DFT results

1. orthorhombic TiSSe (#24), +2% [010] uniaxial strain, lateral dimensions fixed: PBEsol static permittivity 12
2. orthorhombic HfSiO4 (#65): r2SCAN static permittivity 24; vs lab value: HfSiO4 (amorphous): static permittivity = 11